## KLiTa2O6 (R3), +0.75% biaxial strain in the (0001) plane
SevenNet-l3i5 (machine-learned potential) results
remark: doubtful
elastic strain energy: 0.867 meV/atom
mean biaxial stress (tension positive): 1.675 GPa

## W2Mo2Se5Te3 (P3m1), +2.4% shear strain between [11-20] and [1-100]
PBE+D3(BJ) results
elastic strain energy: 2.673 meV/atom
stress in shear: 1.666 GPa

## zinc-blende InP (F-43m), -1% uniaxial strain along [110]
DFT (PBE) results
elastic strain energy: 0.712 meV/atom
uniaxial normal stress (compression negative): -0.856 GPa

## LaNiZn2 (Cmmm), +1.2% uniaxial strain along [010]
MACE-MPA-0 (machine-learned potential) results
elastic strain energy: 0.495 meV/atom
uniaxial normal stress (compression negative): 0.642 GPa

## B2 AuCd (Pm-3m), +0.8% biaxial strain in the (001) plane
PET-MAD-S 1.6 (machine-learned potential) results
elastic strain energy: -0.048 meV/atom
mean biaxial stress (tension positive): 0.021 GPa

## WMoS3Se (P3m1), +1% biaxial strain in the (0001) plane
MACE-MPA-0+D3(BJ) (machine-learned potential) results
elastic strain energy: 3.285 meV/atom
mean biaxial stress (tension positive): 2.793 GPa

## Ba2SnTiO6 (Amm2), +1.5% uniaxial strain along [001], other dimensions held
DFT (r2SCAN) results
elastic strain energy: 2.166 meV/atom
uniaxial normal stress (compression negative): 3.342 GPa

## Ge2As2Te5 (P-3m1), +2% uniaxial strain along [11-20]
DFT (LDA) results
elastic strain energy: 2.408 meV/atom
uniaxial normal stress (compression negative): 1.570 GPa

## β-Y2Si2O7 (C2/m), -1% biaxial strain in the (100) plane
DFT (r2SCAN) results
elastic strain energy: 1.833 meV/atom
mean biaxial stress (tension positive): -2.002 GPa

## Cd2STe (Cm), +2% biaxial strain in the (010) plane
PET-OMAD-S+D3(BJ) (machine-learned potential) results
elastic strain energy: 5.520 meV/atom
mean biaxial stress (tension positive): 1.532 GPa

## CoPtPdZn (Pmm2), +2% biaxial strain in the (100) plane
DFT (PBEsol) results
remark: doubtful: it includes the strain energy of another functional's geometry
elastic strain energy: 28.71 meV/atom

## Cu2GaAlS4 (I-4), +0.75% biaxial strain in the (001) plane
PET-OMAD-S+D3(BJ) (machine-learned potential) results
elastic strain energy: 0.546 meV/atom
mean biaxial stress (tension positive): 0.663 GPa

## Zr6NiTe2 (P-62m), -1.6% biaxial strain in the (10-10) plane
SevenNet-l3i5 (machine-learned potential) results
elastic strain energy: 4.324 meV/atom
mean biaxial stress (tension positive): -2.062 GPa

## Mn3FeNi4 (P4/mmm), +2% biaxial strain in the (001) plane, other dimensions held
PET-OMat-S (machine-learned potential) results
elastic strain energy: 8.289 meV/atom
mean biaxial stress (tension positive): 5.405 GPa

## TaNb3P4 (C2), -1.5% biaxial strain in the (010) plane
PET-OMAD-S (machine-learned potential) results
elastic strain energy: 7.581 meV/atom
mean biaxial stress (tension positive): -5.140 GPa

## YScSi2O7 (C2), +2% biaxial strain in the (001) plane
CHGNet 0.3.0 (machine-learned potential) results
elastic strain energy: 5.339 meV/atom
mean biaxial stress (tension positive): 3.277 GPa

## α-GaAsO4, +2% biaxial strain in the (0001) plane, other dimensions held
DFT (PBE) results
elastic strain energy: 1.853 meV/atom
mean biaxial stress (tension positive): 1.329 GPa

## SnGeO4 (Pmn2_1), +0.5% uniaxial strain along [100]
rigid-ion Morse (force field) results
elastic strain energy: 0.291 meV/atom
uniaxial normal stress (compression negative): 1.761 GPa

## MoGeSi (I4mm), +2.4% biaxial strain in the (001) plane
DFT (PBEsol) results
elastic strain energy: 21.18 meV/atom
mean biaxial stress (tension positive): 9.784 GPa

## ZrTiSe4 (P2/m), +2.4% biaxial strain in the (100) plane, other dimensions held
r2SCAN+D3(BJ) results
elastic strain energy: 11.31 meV/atom
mean biaxial stress (tension positive): 3.211 GPa

## pyrite-type OsSe2, -3.6% biaxial strain in the (001) plane, other dimensions held
MACE-MPA-0 (machine-learned potential) results
elastic strain energy: 83.23 meV/atom
mean biaxial stress (tension positive): -22.94 GPa

## TaP (I4_1md), -4.5% uniaxial strain along [100]
DFT (LDA) results
elastic strain energy: 28.27 meV/atom
uniaxial normal stress (compression negative): -13.36 GPa

## 10H-ZnS, +2% biaxial strain in the (10-10) plane
SevenNet-0 (machine-learned potential) results
elastic strain energy: 6.136 meV/atom
mean biaxial stress (tension positive): 2.389 GPa

## InGa3O6 (R3), -1.2% uniaxial strain along [0001]
PET-OMAD-S (machine-learned potential) results
elastic strain energy: 0.949 meV/atom
uniaxial normal stress (compression negative): -2.590 GPa

## h-BaTiO3, -3% biaxial strain in the (0001) plane, other dimensions held
MACE-MPA-0 (machine-learned potential) results
elastic strain energy: 28.01 meV/atom
mean biaxial stress (tension positive): -11.88 GPa

## θ-Al2O3 (C2/m), -1% uniaxial strain along [001]
rigid-ion Morse (force field) results
elastic strain energy: 0.692 meV/atom
uniaxial normal stress (compression negative): -2.404 GPa

## HfSSe (P3m1), +2% biaxial strain in the (0001) plane, other dimensions held
PBE+D3(BJ) results
elastic strain energy: 8.417 meV/atom
mean biaxial stress (tension positive): 2.925 GPa

## Ga3AlO6 (Cm), +3% uniaxial strain along [001]
GFN1-xTB (tight binding) results
elastic strain energy: 3.092 meV/atom
uniaxial normal stress (compression negative): 2.147 GPa

## tetragonal WSi2 (I4/mmm), -3% uniaxial strain along [100]
MACE-MPA-0 (machine-learned potential) results
elastic strain energy: 16.59 meV/atom
uniaxial normal stress (compression negative): -12.76 GPa

## Au4PbBi (F-43m), -0.8% biaxial strain in the (001) plane
MACE-MPA-0 (machine-learned potential) results
elastic strain energy: 0.444 meV/atom
mean biaxial stress (tension positive): -0.403 GPa

## Ti5Mo2C3N4 (Imm2), +3% biaxial strain in the (100) plane, other dimensions held
DFT (PBEsol) results
elastic strain energy: 37.03 meV/atom
mean biaxial stress (tension positive): 19.20 GPa

## BiTe (P-3m1), -3% biaxial strain in the (0001) plane
PET-MAD-S 1.6+D3(BJ) (machine-learned potential) results
elastic strain energy: 9.945 meV/atom
mean biaxial stress (tension positive): -1.549 GPa